Calculated properties

unsupported 6-cation-layer ZrO2 (010) slab cleaved from the antipolar Pbca phase, Miller indices based on a 10.1 × 5.3 × 5.1 Å unit cell, relaxed in-plane lattice constants, areas taken before relaxation, unpassivated / r2SCAN+rVV10 (remark: not checked against measurements) / ECoN in cation layer 1 from the surface (mean of both sides): 5.1 / ECoN in cation layer 2 from the surface (mean of both sides): 6.7 / ECoN in cation layer 3 from the surface (mean of both sides): 6.8
a free-standing (011) film of 8 cation layers cut from polar orthorhombic (Pca21) HfO2, polar axis c, with 1 × (Cl⁻ added on the positive face and H⁺ added on the negative face) per 37 Å² cell / r2SCAN+rVV10 (remark: not checked against measurements) / effective coordination number in cation layer 1, counted from the positively polarized surface: 5.5 / effective coordination number in cation layer 2, counted from the positively polarized surface: 6.5 / effective coordination number in cation layer 3, counted from the positively polarized surface: 6.8 / effective coordination number in cation layer 4, counted from the positively polarized surface: 6.7 / effective coordination number in cation layer 5, counted from the positively polarized surface: 6.8 / effective coordination number in cation layer 6, counted from the positively polarized surface: 6.7